{"compound": "Ti(NH)F3(ads) → Ti(NH)F2(ads) + F(ads) on TiN(100) with mixed N/Ti termination", "method": "rev-vdW-DF2", "Ti-F distance in the transition state (breaking bond) [Å]": 3.52, "magnitude of the transition state's imaginary frequency (rigid slab) [cm-1]": 119, "net Bader charge on the adsorbate in the transition state [e]": -1.12, "zero-point correction to the forward barrier [eV]": -0.03}